Calculated properties

HSE06 ΔSCF on r2SCAN geometries predicts that a V(Al)-Si(Al) pair in sapphire (alumina) (charge -2, atom: O with 3 Al at 1.76 to 1.84 Å, 2.1 Å from the defect) (remark: such values missed their lab check) has an O 1s core-level shift (CLS) referenced to the ideal bulk crystal of -1.68 eV.